Calculated properties

| Formula | System | Theory | Remark | Result |
|---|---|---|---|---|
| amorphous 1:1:2 indium-gallium-zinc oxide | Zn atom (bonded to 4 O; 3.81 Å from the defect) at an O vacancy (charge +2; the missing O was bonded to 1 Ga and 3 Zn; nearest metals Zn at 1.7 Å, Zn at 2.4 Å, Ga at 2.4 Å, Zn at 3.0 Å and Ga at 3.3 Å) | HSE06 on r²SCAN geometries | such values missed their lab check; a learned potential made the glass; includes a lasting rearrangement of the glass | quadrupole coupling C_Q of ⁶⁷Zn -14.1 MHz |
| amorphous indium zinc oxide with an atomic In:Zn ratio of 1:3 | Zn atom (bonded to 4 O; 3.98 Å from the defect) at interstitial H (charge +1; as a hydroxyl; nearest metals Zn at 2.3 Å, Zn at 2.4 Å, In at 2.6 Å, In at 2.8 Å and In at 2.9 Å) | r2SCAN | such values missed their lab check; a learned potential made the glass | quadrupole coupling C_Q of ⁶⁷Zn 23.9 MHz; field-gradient asymmetry η 0.64 |
| amorphous indium zinc oxide with an atomic In:Zn ratio of 1:2 | Zn atom (bonded to 4 O; 2.48 Å from the defect) at interstitial H (charge -1; as a hydroxyl; nearest metals Zn at 2.2 Å, Zn at 2.4 Å, Zn at 2.5 Å, Zn at 2.5 Å and Zn at 2.6 Å) | HSE06 on r²SCAN geometries | such values missed their lab check; a learned potential made the glass; it may ionize in a larger cell; metals trap two of the electrons, and in HSE06 such forms are almost never as stable as charge +1; includes a lasting rearrangement of the glass | quadrupole coupling C_Q of ⁶⁷Zn -24.5 MHz |
| amorphous gallium zinc oxide with an atomic Ga:Zn ratio of 1:5 | Zn atom (bonded to 3 O; 3.54 Å from the defect) at interstitial H (charge -1; as a hydroxyl; nearest metals Zn at 2.5 Å, Zn at 2.5 Å, Zn at 2.6 Å, Zn at 2.6 Å and Zn at 2.9 Å) | r2SCAN | such values missed their lab check; a learned potential made the glass; it may ionize in a larger cell; metals trap two of the electrons, and in HSE06 such forms are almost never as stable as charge +1; includes a lasting rearrangement of the glass | quadrupole coupling C_Q of ⁶⁷Zn 14.0 MHz; field-gradient asymmetry η 0.82 |